According to v2-sregTM, NiAs-type VP (P63/mmc) (started as NiAs type) (remark: doubtful) has an average band velocity magnitude at EF of 2.418 10⁵ m/s. According to DFT-r2SCAN, tetragonal AgPdY2 (P4/mmm) (+1% biaxial strain in the (110) plane) (remark: doubtful) has an average band velocity magnitude at EF of 5.169 10⁵ m/s. According to DFT-HSE06, Nb3Zn (Pm-3m) (remark: doubtful) has an average band velocity magnitude at EF of 3.837 10⁵ m/s. At the DFT-HSE06 level, MgScZnPt (P4mm) (remark: doubtful) shows an average band velocity magnitude at EF of 5.680 10⁵ m/s. At the SCAN level, cubic ZnPd3 (Pm-3m) shows an average band velocity magnitude at EF of 3.774 10⁵ m/s. According to DFT-r2SCAN, tetragonal RhWV2 (P4/mmm) (remark: doubtful) has an average band velocity magnitude at EF of 2.479 10⁵ m/s. According to DFT-HSE06, tetragonal PtRuW2 (P4/mmm) has an average band velocity magnitude at EF of 8.438 10⁵ m/s. At the DFT-r2SCAN level, tetragonal In2Au (P4/mmm) (on the lattice of PdIn2) (remark: doubtful) shows an average band velocity magnitude at EF of 11.24 10⁵ m/s. According to DFT-r2SCAN, cubic FeMoV2 (Fm-3m) (remark: doubtful) has an average band velocity magnitude at EF of 2.527 10⁵ m/s. According to MVS, cubic RhNbTaTi (F-43m) (on the lattice of TiTaMoRh) (remark: doubtful) has an average band velocity magnitude at EF of 3.088 10⁵ m/s. According to DFT (LDA), TaAl3 (P4/mmm) has an average band velocity magnitude at EF of 6.143 10⁵ m/s. At the DFT-r2SCAN level, tetragonal GaCu2Si (P4/mmm) (remark: doubtful) shows an average band velocity magnitude at EF of 9.182 10⁵ m/s. According to DFT-HSE06, tetragonal Ga2ZrSi (P4/mmm) (remark: doubtful) has an average band velocity magnitude at EF of 7.192 10⁵ m/s. At the DFT (LDA) level, cubic GaAu2Ti (Fm-3m) shows an average band velocity magnitude at EF of 4.212 10⁵ m/s, an elastic stiffness coefficient c11 of 167.2 GPa, an elastic stiffness coefficient c12 of 169.2 GPa and an elastic stiffness coefficient c44 of 63.74 GPa. At the DFT-PBEsol level, tetragonal CuSr2Ba (P4mm) (remark: doubtful) shows an average band velocity magnitude at EF of 2.757 10⁵ m/s. According to optB86b-vdW+U, Sr2GaAl (R3m) (remark: doubtful) has an average band velocity magnitude at EF of 3.049 10⁵ m/s. According to DFT-PBEsol, BaCaPdGa (R3m) (remark: doubtful) has an average band velocity magnitude at EF of 3.012 10⁵ m/s. According to DFT (LDA), In2CuAg (Pm) (remark: doubtful) has an average band velocity magnitude at EF of 10.30 10⁵ m/s. At the AM05 level, TiTaMoAl (F-43m) (remark: doubtful) shows an average band velocity magnitude at EF of 2.291 10⁵ m/s. At the DFT-HSE06 level, L12 Au3Ni (remark: doubtful) shows an average band velocity magnitude at EF of 8.610 10⁵ m/s. At the WC level, monoclinic ZnCd2 (C2/m) (remark: doubtful) shows an average band velocity magnitude at EF of 13.03 10⁵ m/s. According to DFT-HSE06, hexagonal ScO (P63/mmc) (remark: doubtful) has an average band velocity magnitude at EF of 6.125 10⁵ m/s. According to DFT-HSE06, B2 IrTi (remark: doubtful) has an average band velocity magnitude at EF of 3.219 10⁵ m/s. According to DFT-HSE06, rhombohedral CuNiSr2 (R3m) (remark: doubtful) has an average band velocity magnitude at EF of 4.526 10⁵ m/s. According to DFT-HSE06, tetragonal AuScMg2 (P4mm) (remark: doubtful) has an average band velocity magnitude at EF of 7.146 10⁵ m/s. According to DFT-r2SCAN, trigonal ZrMg (P-3m1) (remark: doubtful) has an average band velocity magnitude at EF of 3.346 10⁵ m/s. According to vdW-DF2, tetragonal Cu2NiPt (I4/mmm) (remark: doubtful) has an average band velocity magnitude at EF of 2.541 10⁵ m/s. According to MS0, tetragonal CdAgCa2 (P4/mmm) (remark: doubtful) has an average band velocity magnitude at EF of 5.700 10⁵ m/s. According to DFT (LDA), tetragonal AlMn2Ge (I4mm) has an average band velocity magnitude at EF of 2.085 10⁵ m/s. According to mBEEF, NbVMn2 (Fm-3m) (remark: doubtful) has an average band velocity magnitude at EF of 4.219 10⁵ m/s. According to r²SCAN+rVV10, tetragonal Al2GaY (P4/mmm) (remark: doubtful) has an average band velocity magnitude at EF of 7.194 10⁵ m/s. According to DFT-HSE06, tetragonal ZnCrNb2 (P4/mmm) (remark: doubtful) has an average band velocity magnitude at EF of 5.112 10⁵ m/s.